Computed values

1. ordered LuTa0.5Nb0.5O4 in P2, No. 3, ε_biax = -1.2% in the (010) plane: PBE distance from Nb to its farthest first-shell neighbor 1.986 Å, relative change in the (010) interplanar spacing 1.816 %
2. YNbPtZn in Pm, -0.5% biaxial strain in the (001) plane: PBE distance from Nb to its farthest first-shell neighbor 3.394 Å, relative change in the (001) interplanar spacing 0.610 %
3. AlNbO4 in Pbcn, +2.4% biaxial strain in the (001) plane: r2SCAN distance from Nb to its farthest first-shell neighbor 2.143 Å, relative change in the (001) interplanar spacing -2.043 %
4. baddeleyite-type NbNO, ε_biax = -1.5% in the (001) plane: PBEsol distance from Nb to its farthest first-shell neighbor 2.170 Å, relative change in the (001) interplanar spacing 1.217 %
5. Nb2O5 in Pbam, -0.75% biaxial strain in the (010) plane: PBE distance from Nb to its farthest first-shell neighbor 2.108 Å
6. ordered Ta0.75Nb0.25Ru in Pmmm, No. 47, under 1.5 GPa pressure: r2SCAN distance from Nb to its farthest first-shell neighbor 3.396 Å, volumetric strain -0.575 %
7. SrTaNb2O6 in Amm2, No. 38, +0.8% uniaxial strain parallel to [001]: LDA distance from Nb to its farthest first-shell neighbor 2.164 Å, average lateral strain -0.177 %
8. scandium niobate (ScNbO4) in Cmmm, No. 65: r2SCAN distance from Nb to its farthest first-shell neighbor 2.021 Å